r2SCAN meta-GGA run on Pd3Ag in Pm-3m, #221, (311)-oriented surface, d_slab = 10.6 Å finished: electron work function = 4.77 eV
SevenNet-l3i5 (machine-learned potential) run on Sc2Fe4SiGeC2 in Amm2, #38 finished: E_form = -0.50 eV/atom